First-principles data

Task: estimate the r²SCAN shifted to the HSE06 gap result for brannerite-type CuV2O6 [C2/m].
Answer: n (E ∥ b, λ = 589 nm) 2.30, refractive index at 589 nm approximately along c* 2.36 and refractive index at 589 nm in a direction 4° from the a axis 2.56

Task: estimate the r²SCAN+U result for Bi3V16O32 [P1].
Answer: slope of ln(magnetic moment) vs. ln(volume) 0.16 and B 150 GPa

Task: estimate the r2SCAN result for rhombohedral BiMg2ScO6 [No. 146].
Answer: energy above the hull (EAH) 5 meV/atom, atomization energy per atom 5.16 eV per atom, mass per unit volume 5.74 g cm⁻³ and formation enthalpy with spin-orbit coupling -2.440 eV per atom

Task: estimate the r2SCAN result for orthorhombic NaZnSiO3(OH) [No. 19].
Answer: volume per atom 11.5 Å^3/atom